With r2SCAN+rVV10, we obtain for a (211) slab of gallium bismuth telluride (GaBi2Te) (P4/mmm, no. 123) (remark: perhaps lowered by a distortion) a specific surface energy of 0.31 J m-2.
With r2SCAN+rVV10, we obtain for CdIn2GeAs4 (I-42m, no. 121) a formation energy of -0.24 eV/atom.
Calculations on a (012) slab of molybdenum cobalt phosphide (MoCoP) (Pnma, no. 62) with r2SCAN yield a specific surface energy of 2.36 J m-2.
Calculations on LiMg2GaTe4 (I-42m) with r2SCAN+rVV10 yield a bulk modulus B of 34 GPa.